Simulation summary

Ta (Im-3m) (under a constant hydrostatic pressure of 4 GPa, in tension along [100], other stresses relaxed, stress and strain counted from the hydrostatic state) was studied in RPBE, where its Cauchy stress at 15% tensile strain equals 13.1 GPa, its Cauchy stress at 16.6% tensile strain equals 13.4 GPa, its Cauchy stress at 17.5% tensile strain equals 13.3 GPa, its Cauchy stress at 18.1% tensile strain equals 13.1 GPa, its Cauchy stress at 18.8% tensile strain equals 12.7 GPa and its Cauchy stress at 20% tensile strain equals 11.8 GPa. The silicon-oxygen pair (Si(In)–O(i)) in bixbyite In2O3 (No. 206) (charge 0, spin 1/2, on the In site with 6 O at a mean 2.19 Å, about C1 symmetry, nucleus: O with 1 Si at 1.62 Å and 1 In at 2.47 Å, part of the defect, 2.09 Å from the atom with the most spin) was studied in HSE06 (remark: this charge is never the stable one; the sign means little, as η is near 1), where its ¹⁷O quadrupole coupling constant equals 4.48 MHz and its nuclear quadrupole coupling asymmetry η equals 0.99. the reactant complex (RC) for the insertion reaction WOCl4 + SiCl2 → WO(SiCl3)Cl3 in the gas phase (singlet state) was studied in r2SCAN-D4//ωB97X-D3(BJ) (remark: not checked against measurements), where its ΔH(298 K) relative to separated reactants equals -34.2 kJ/mol. Within harmonic transition-state theory on optB88-vdW//rev-vdW-DF2, the reaction SiHI2* → SiI2* + H* on Si-terminated Mo3Si(110) (remark: the same calculation in rev-vdW-DF2 missed its lab check on barriers) is found to have a log10 of the rate constant of the forward reaction in s⁻¹ at 200 °C of 6.1, a log10 of the rate constant of the forward reaction in s⁻¹ at 300 °C of 7.3, a log10 of the rate constant of the forward reaction in s⁻¹ at 400 °C of 8.2 and a log10 of the site-normalized backward rate constant in s⁻¹ at unit coverages, 300 °C of 9.5. Within r2SCAN+rVV10, antipolar orthorhombic (Pbca) ZrO2 with Y on 12.5% of the cation sites, Ti on 6.25% of the cation sites and compensating vacancies on 3.12% of the O sites (stress-free, one quasi-random Zr26Y4Ti2O62 cell) is found to have a CN_eff(Y) of 6.6, a mean Y bond length of 2.266 angstrom, a CN_eff(Zr) of 6.6, a mean Zr bond length of 2.143 angstrom, a CN_eff(Ti) of 5.3 and a mean Ti bond length of 1.940 angstrom. Within r2SCAN ΔSCF on r2SCAN+rVV10 geometries, a Si atom (in C3H9OSi; bonded to O and 3 C) of reacted SiMe3(OMe) (split into C3H9OSi (on Si) and CH3 (on Si)) on clean (100) surface of silicon with p(2×2) ordering of buckled dimers (0.85 nm⁻² coverage) (remark: not checked against measurements; other products may be lower) is found to have a core-level Si 2p3/2 binding-energy shift (relative to Si bonded to O and 3 C in gaseous SiMe3(OMe)) of -0.35 eV, an initial-state part of the Si 2p3/2 shift (relative to Si bonded to O and 3 C in gaseous SiMe3(OMe)) of 1.09 eV and a final-state (screening) part of the Si 2p3/2 shift (relative to Si bonded to O and 3 C in gaseous SiMe3(OMe)) of -1.44 eV. gaseous YCl3(AsH3)⁺ (doublet, cation of: (arsine)trichloroyttrium) was studied in ωB97X-D3(BJ), where its Y partial atomic charge (Hirshfeld) equals 0.91 e, its net charge on each Cl atom from Hirshfeld population analysis equals -0.17 e, its Hirshfeld charge on the arsine ligand equals 0.59 e, its Hirshfeld spin population on the Y atom equals 0.02, its Hirshfeld spin density on each chlorine atom equals 0.12 and its Hirshfeld spin population on the arsine ligand equals 0.61. Zirconium at the aluminum position in α-Al2O3 (No. 167) (defect charge 0, electron spin 1/2, point symmetry ~C1) was studied in r2SCAN on HSE06 geometries, where its N↑ − N↓ summed over all Al atoms equals 0.03 electrons, its N↑ − N↓ summed over all O atoms equals 0.27 electrons and its N↑ − N↓ summed over all Zr atoms equals 0.70 electrons. W(110) with adsorbed CH2CO was studied in r2SCAN+rVV10//rev-vdW-DF2 (remark: the same calculation in rev-vdW-DF2 missed its lab check), where its adsorption energy ΔE_ads (exothermic negative) equals -3.31 eV and its formation energy referenced to gas-phase CH4, H2O and H2 equals 0.98 eV. The reaction O-H* + SiH2(NEt2)2 → O-SiH2(NEt2)* + HNEt2 (first ligand exchange) on Ge(100)-(2×1), with one OH and one H on each dimer, and every OH on the same side of the row (1.28 nm² cell) was studied in rev-vdW-DF2//r2SCAN+rVV10 (remark: r2SCAN+rVV10 missed its lab check on barriers; crowded by its periodic images), where its transition-state energy relative to the adsorbed state equals 0.40 eV, its transition state energy with respect to the isolated reactants equals -0.42 eV, its Eb,rev referenced to the adsorbed products equals 0.77 eV and its effective energy barrier including the desorption step (largest climb from any state to any later state) equals 0.40 eV. orthorhombic In2 Ni1 Y1 (No. 63) (r2SCAN-optimized geometry with lattice parameters a < c < b) was studied in HSE06, where its ρλ along the a axis at constant λ equals 14.6 ×10⁻¹⁶ Ω m², its ρλ along the b axis at constant λ equals 21.4 ×10⁻¹⁶ Ω m², its (ρ₀λ)_c, constant mean free path equals 23.4 ×10⁻¹⁶ Ω m² and its resistivity-mean free path product ρλ in the constant-λ approximation (from the orientationally averaged conductivity) equals 19.0 ×10⁻¹⁶ Ω m². Within RPBE-D3//r2SCAN+rVV10, Pt(MeCp)Me3 adsorbed on hydroxylated monoclinic ZrO2(-111), with 4.5 bridging OH per nm² (molecular adsorption, coverage 0.75 nm⁻²) (remark: not checked against measurements) is found to have an adsorbate binding energy Eb (more negative = stronger binding) of -0.85 eV. Within LAK + Landauer transport, the hcp Ru (11-23)[1-100] symmetrical tilt grain boundary containing O (at interstitial sites, 1.21 atoms nm⁻² of solute) (remark: the same calculation in r2SCAN missed its lab check on pure metals' clean boundaries; may not be converged) is found to have a ΔγGB (specific resistance change from the clean GB) of -0.034 fΩ m², a resistance-area product of 0.623 fΩ m², a mean electron reflectance of 52.1 % and an area-normalized Landauer conductance of 0.8373 ×10¹⁵ S/m². Tantalum at the gallium position in β-Ga2O3 (charge-state-specific ground-state geometry) was studied in HSE06 (remark: not checked against measurements), where its defect relaxation volume in charge state +2 at EF = E_VBM equals 6.1 Å³, its relaxation volume at charge +2, Fermi level at the bottom of the conduction band equals 20.9 Å³, its biaxial strain coefficient of the formation energy ((001) plane, tensile strain positive) in charge state +2, Fermi energy at the valence-band maximum equals -82 meV/% and its first derivative of the defect formation energy with respect to tensile strain, [100] uniaxial stress, q = +2, Fermi level pinned at the top of the valence band equals 3 meV/%. The vacancy-hydrogen pair (V(Ga)–H(i)) in As1 Ga1 (charge 0, spin 1, about Cs symmetry, nucleus: Ga with 4 As at 2.44 to 2.47 Å, 2.44 Å from the atom with the most spin, mean of 2 alike) was studied in r2SCAN on HSE06 geometries (remark: the ground state is unsure), where its Voronoi spin population of the atom equals 0.008 electrons. the aqueous [RuF2(OH)3(H2O)]²⁻ ion (geometry: octahedral, multiplicity: 2) was studied in ωB97M-V/SMD//B3LYP-D4 with no outer waters, where its Ru charge in Knizia's intrinsic atomic orbital scheme equals 1.37 e, its mean IAO partial charge on the F ligands equals -0.77 e, its average OH ligand charge (IAO) equals -0.65 e, its IAO charge on the water ligand equals 0.13 e, its q_IAO(most positive H) equals 0.429 e and its spin population at the Ru center equals 0.89. dissociative electron attachment to gas-phase In(OAc)3 forming OAc⁻ and In(OAc)2 was studied in PBE0-D3(BJ)//ωB97X-D3(BJ) (remark: not checked against measurements), where its thermodynamic threshold energy at 0 K equals 0.88 eV. Within rev-vdW-DF2, Pt_Al in IrAl(110) (Al/Ir-terminated, site depth 4.4 Å) is found to have a vertical position of Pt above the clean surface's outermost atoms of -4.37 angstrom, a Pt displacement from the ideal lattice site of 0.02 angstrom, a nearest Pt–Ir separation of 2.64 angstrom, a nearest Pt–Al separation of 2.96 angstrom, a QTAIM charge of Pt of -0.41 e and a maximum host-atom displacement of 0.12 angstrom. The reaction O-[C4H12NSi]* + HfCl4 → O-HfCl3* + [C4H12NSi]Cl at a full inhibitor layer of bis(dimethylamino)dimethylsilane (bound by SiMe2(NMe2)2 + H* → SiC4H12N* + C2H7N; 2.0 per nm²) on (0001) surface of β-Si3N4 with 6.0 OH and 6.0 NH groups per square nanometre (1.50 nm² supercell, gas pressure 10 Pa) was studied in transition-state theory on ωB97M-V//r2SCAN+rVV10 (remark: not checked against measurements; the slab has a lower form; with estimated vibrations), where its log k (base 10, k in s⁻¹) for the surface reaction from the adsorbed state at 250 °C equals -9.2. Within LDA, calcium-doped HfO2 in the polar Pca2_1 phase, Ca on 3.12% of cation sites with compensating V_O on 1.56% of O sites ((111)-oriented film at -1% epitaxial strain, biaxial, one Hf31CaO63 special quasirandom structure, uniform switching through the t-phase) (remark: not checked against measurements) is found to have an activation barrier for ferroelectric switching of 63.0 meV per formula unit, an E_reversed − E_initial (dopants fixed in place) of 19.3 meV per formula unit and a Ps along c (ΔP/2) of 53.8 μC cm⁻². Within HSE06, wurtzite GaN with Li on 16.7% of the cation sites and Nb on 16.7% of the cation sites (stress-free, one quasi-random Ga32Li8Nb8N48 cell, single domain) (remark: the same calculation in r2SCAN+rVV10 missed its lab check) is found to have a piezoelectric charge coefficient (d33) of 6.1 pm/V, a piezoelectric charge coefficient (d31) of -2.3 pm/V, a piezoelectric charge coefficient (d15) of -2.3 pm/V and a d33,f of a substrate-clamped film along the c axis of 4.09 pm/V. Within PBEsol on r2SCAN+rVV10 geometries, Al-doped rutile TiO2 with 2 Al replacing Ti and 1 O vacancy per 8 formula units ((101) epilayer commensurately strained on MoO2, most stable atomic arrangement identified, sp. gr. P1, crystallographic axes of ideal rutile) (remark: not checked against measurements) is found to have an average BEC of Al along a of 3.34 e, a mean aluminum dynamical effective charge along the b axis of 3.53 e, a mean cc component of the Born effective charge tensor of Al of 3.58 e, an average BEC of Ti along a of 4.51 e, a mean titanium dynamical effective charge along the b axis of 4.77 e and a mean cc component of the Born effective charge tensor of Ti of 6.26 e. A Ga atom (bonded to 6 O at 1.89 to 2.10 Å) in amorphous mixed oxide of indium, gallium and zinc in the atomic proportions 2:1:2 (pristine structure from quench run 4) was studied in LAK on r2SCAN geometries (remark: such values missed their lab check; a learned potential made the glass; the sign means little, as η is near 1), where its gallium-71 quadrupolar coupling C_Q equals 14.5 MHz. Within HSE06, a •N≡Ga3 center near the Si3N4 interface with polar GaN surfaces (0.8 Å into the GaN from interface 2, the N face, (000-1), of GaN against Si3N4, total charge +1, reaction: N-H + H on an anion → bare N + H2) (remark: one path at one site in one model; the end was held apart, and is no minimum; a doubtful saddle; no saddle lies above both ends; a lower spin state wasn't relaxed; not checked against measurements) is found to have a back-reaction barrier, Eb,rev of 0.00 eV.